Computed values

We ran rev-vdW-DF2 on the band of the rock of CH3 bonded to N (the 3rd highest in wavenumber of 4 such; one mode per cell) at the reacting site after the step SiMe3(NMe2) → SiMe3* + NMe2* on bare α-quartz SiO2(0001) surface, dangling bonds closed by siloxane bridges (1.4 nm² supercell) (remark: not checked against measurements; the product may have lower forms) and found that its infrared intensity I_⊥ (per cell, field perpendicular to the surface plane) is 0.0 km/mol.
We ran PBEsol on HSE06 geometries on a complex of a Ta dopant on a Hf site and a Si dopant on a Hf site in hafnium zirconate in Pc, no. 7 (polar orthorhombic phase, Hf and Zr in alternate (001) planes, charge 0, spin 1/2, about C1 symmetry, nucleus: Ta with 7 O at 1.95 to 2.39 Å, part of the defect and with the most spin) (remark: this charge is never the stable one) and found that its spin-up minus spin-down electron count in the atom's Voronoi cell is 0.514 electrons.
When the neutral complex [Fe(CH2N5)(OH)(H2O)4] in water (octahedral, quintet, ligand bound by 1 ring N; ligand, in any protonation state: 5-aminotetrazolate) is calculated with B3LYP-D4/C-PCM with no outer waters, the O–H bond length for the most positively charged H is 0.970 Å, the zero-point energy (ZPE) is 425.3 kJ mol⁻¹ and the Fe coordination number is 6.
When the loss of one H atom from adsorbed (CH3)3CNH2 to the Mo(110) surface, leaving (CH3)3CNH* and H*, at a C6H6 precoverage of 1.7 per nm² (1.75 nm² surface supercell) is calculated with rev-vdW-DF2 (remark: this method missed its lab check on clean surfaces' barriers), the reaction barrier measured from the adsorbed reactant is 0.71 eV.
We ran HSE06 on r2SCAN geometries on an O atom (bonded to 3 In and 1 Ga at 1.95 to 2.26 Å) in amorphous In-Ga-Zn-O (In:Ga:Zn = 2:1:1) (non-defective cell, melt-quench realization 8) (remark: such values missed their lab check; a learned potential made the glass; the sign means little, as η is near 1) and found that its ¹⁷O quadrupolar coupling constant C_Q is -2.04 MHz.
We ran r2SCAN with half a core hole on an O atom (neighbours Ga at 1.90 Å (which has 3 O), Zn at 1.94 Å (4 O), In at 2.13 Å (5 O); 1.94 Å from the defect) at an O vacancy (charge 0; the missing O was bonded to 2 In, 1 Ga and 1 Zn; nearest metals Ga at 1.6 Å, In at 1.7 Å, Zn at 2.1 Å, In at 2.5 Å and In at 3.5 Å) in amorphous In-Ga-Zn-O (In:Ga:Zn = 2:3:1) (1 eV broadening applied, energy calibrant: measured ZnO peak) (remark: such values missed their lab check; a learned potential made the glass) and found that its onset energy of the oxygen K-edge NEXAFS spectrum at the 0.25 Mb level is 531.19 eV, its spectral centroid E_c of the oxygen K-edge absorption in the range 528 to 548 eV is 538.26 eV, its O K-edge XANES peak energy (peak 1 of 4) is 533.1 eV, its energy of the 2nd of 4 maxima in the oxygen K-edge X-ray absorption spectrum is 535.7 eV, its O K-edge absorption peak energy (3rd of 4 peaks) is 540.0 eV and its position of the 4th of 4 absorption peaks at the O K edge is 545.5 eV.
When the transition state for diffusion of H into the TiN(100) surface (1.4 H atoms/nm², between its most stable site up to 2.15 Å deep and that 2.15 to 4.3 Å deep) is calculated with rev-vdW-DF2, the h_H above the clean-surface top atomic plane is -2.07 Å, the distance between H and the closest N atom is 1.05 Å, the distance between H and the closest Ti atom is 1.80 Å and the H Bader charge is 0.22 e.
We ran RPBE on r2SCAN geometries on Zn diffusing by the vacancy mechanism in vanadium(III) nitride in P-6m2, no. 187 (on the V sublattice, in a pair with one V vacancy) (remark: not checked against measurements; a structure wasn't relaxed in its final electronic state; activation energies built on it missed their lab check) and found that its migration barrier within the (001) plane is 2.52 eV, its upper bound on the migration barrier for three-dimensional diffusion is 2.92 eV and its maximum saddle-point energy of the dopant-moving jumps, with the lowest dopant–vacancy pair as zero is 1.00 eV.
We ran RPBE at r2SCAN's lattice on Ti on In's site next to interstitial O in bixbyite In2O3 in Ia-3 (charge +1, C1 symmetry, local vibrational mode: the only one, mainly a stretch of O-O) (remark: its lab check passed, but had no case like this) and found that its ν_harm is 892 cm^-1.
We ran r2SCAN+rVV10 on an isolated Os atom adsorbed on diamond(111) capped by a full monolayer of H, one per top C atom (remark: the adatom is metastable, as it's lower once it enters or rearranges the surface; it has partly or wholly broken a bond of the surface) and found that its shortest interatomic distance to H at the equilibrium adsorption site (lowest in energy) is 1.59 Å, its perpendicular height over the clean surface's highest atom, in the most favorable site is 0.92 Å, its q_Bader at the most stable adsorption site is 0.34 e and its magnitude of the adatom's Hirshfeld magnetic moment (spin only) at the lowest-energy site is 1.87 Bohr magnetons.
We ran TASK on r2SCAN geometries on 0.781 at.% S-substituted Si (Fd-3m, impurity density 3.9×10²⁰ cm⁻³) (periodic dopants in the neutral charge state, lattice vectors of the r2SCAN-relaxed undoped host, spin-orbit effects omitted) (remark: not checked against measurements; its carriers are neither clearly free nor bound) and found that its VBM shift upon doping, with host-core alignment is -0.047 eV, its unfolded spectral weight of the valence band maximum is 97 % and its atom-projected weight of S at the valence band edge E_V is 0.7 %.
When the etch reaction CuCl2(s) + 2 Htfac(g) → Cu(tfac)2(g) + 2 HCl(g) (tfac = trifluoroacetylacetonate) of bulk CuCl2 in C2/m is calculated with r2SCAN+rVV10, the overall reaction energy per atom removed is 1.47 eV.
When a H interstitial in diamond-cubic germanium (at the measured lattice, charge 0, spin 1/2, about D3d symmetry, nucleus: Ge with 4 Ge at 2.43 to 2.45 Å, 5.92 Å from the atom with the most spin, mean of 6 alike) is calculated with HSE (remark: this charge is never the stable one; probably depends on the cell's size), the spin-up minus spin-down electron count in the atom's Voronoi cell is 0.014 electrons, the s contribution to the site's PAW-sphere spin magnetisation is 0.005 electrons and the local p-channel spin population (PAW-sphere projection) is 0.004 electrons.
We ran PBEsol on r2SCAN geometries on a Mn dopant on a Ta site in TiTaN2 in I41/amd, no. 141 (alloy with ordered site occupancies) (remark: not checked against measurements) and found that its solution energy of Mn relative to bulk Mn and bulk Ta is 1.95 eV.
We ran HSE on N_O point defect close to the interface of amorphous Al2O3 on amorphous InGaZnO4 (layer: amorphous Al2O3, distance from interface 2: 5.2 Å, bonded atoms: 3 Al) (remark: one site in one model) and found that its net spin magnetic moment in charge state 0 is 1 Bohr magnetons, its shortest bond length of the N atom, to Al, charge state 0 is 1.793 Å, its Q(N) from IAO analysis, charge state 0 is -0.78 e and its largest atomic Hirshfeld spin population, on N, charge state 0 is 0.72 Bohr magnetons.
When Si–C bond cleavage in the SiC or SiCO cluster model Si(OH)2F-CH2SiH3 by NH2O⁻ in aqueous solution (extra explicit waters: 3, etchant: 1 M, mechanism: associative) is calculated with ωB97M-V/C-PCM//B3LYP-D4 (remark: this method missed its lab check; B3LYP-D4 and ωB97M-V disagree, so the saddle may be misplaced), the maximum Gibbs energy rise from the reactants or any minimum to a later transition state at 25 °C is 142.2 kJ mol⁻¹ and the common logarithm of the transition-state theory (TST) rate per bond per second in 1 molar etchant at 25 °C is -12.1.